Calculated properties

With r²SCAN+U, we obtain for monoclinic LiCoP3O9 (P21) (element: Li) an energy above hull after full Li removal of 64 meV atom⁻¹.

Calculations on rhombohedral LiCr2AsO6 (R3) (element: Li) with r²SCAN+U yield an energy above hull after full Li removal of 186 meV atom⁻¹.

Calculations on rhombohedral Li2Fe2(SO4)2F3 (R3) (element: Li) with r²SCAN+U yield an energy above hull after full Li removal of 73 meV atom⁻¹.

Calculations on LiMgFeF6 (Cmmm) (element: Li) with r²SCAN+U yield an energy above hull after full Li removal of 91 meV atom⁻¹.

Calculations on LiCr(CO3)2 (R-3) (element: Li) with r²SCAN+U yield an energy above hull after full Li removal of 109 meV atom⁻¹.